Simulation summary

Compound & Symmetry & Method & Density [g/cm³] & Energy above competing phases [meV/atom] & States at Fermi level [per eV per atom] \\
\hline
Y$_2$Ir$_5$B$_4$ & Fmmm & GGA-PBEsol & 13.18 & -6 & 0.31 \\